{"formula": "amorphous ZrO2/Mo3Nb interface", "xc": "r2SCAN", "remark": "a learned potential made the glass; this method failed a lab check: effective work function on HfO₂", "effective work function [eV]": 3.96}
{"formula": "R-3m Sb2Te3(0001) on Fd-3m Si(100), fit 4", "xc": "r²SCAN+rVV10 with HSE06 band edges", "valence offset (film less substrate) [eV]": 0.242, "conduction offset (film less substrate) [eV]": -0.662}